Calculated properties

We ran r²SCAN on K3In2RhO6 (#12) and found that its electron mass (along b) is 0.41 m_e, its electron mass (at 8° from a) is 0.43 m_e and its electron mass (at 8° from the normal to the ab plane) is 0.47 m_e.
We ran r²SCAN+rVV10 on KAg2Cl3 (#63) and found that its electron mass (along b) is 0.36 m_e, its electron mass (along a) is 0.42 m_e and its electron mass (along c) is 0.45 m_e.
When In2SiTe (#122) is calculated with r²SCAN+rVV10, the electron mass (in the ab plane) is 0.068 m_e and the electron mass (along c) is 0.078 m_e.
We ran r²SCAN on BiP3O9 (bismuth metaphosphate) (#20) and found that its electron mass (along c) is 0.49 m_e, its electron mass (along a) is 4.4 m_e and its electron mass (along b) is 7.7 m_e.